Q: What does DFT (r2SCAN) give for tetragonal Mo4Cr5 intermetallic (space group I4/mmm)?
A: The states at the Fermi level is 0.27 per eV per atom.

Task: estimate the DFT (r2SCAN) result for tetragonal Y2Pt2In intermetallic (space group P4/mbm).
Answer: states at the Fermi level 0.59 per eV per atom

Task: estimate the DFT (r2SCAN) result for tetragonal Y4SiAs2Se (space group I-4m2).
Answer: states at the Fermi level 0.12 per eV per atom

Task: estimate the r²SCAN+rVV10 result for Sn6Se5S (space group C2/m).
Answer: states at the Fermi level 0.002 per eV per atom